| Formula | Symmetry | Functional | Bare Drude plasma energy [eV] | Minimum Drude plasma frequency over polarization directions [eV] | Plasmonic quality factor −ε_1/ε_2 at 633 nm | Opaque-surface solar absorptance α_sol [%] | VLT (10 nm film) [%] | Hyperbolic window width [eV] |
|---|---|---|---|---|---|---|---|---|
| Ag2AuIn | I-4m2 | r²SCAN | 8.62 | 8.39 | 1.2 | 20 | 31 | 0.00 |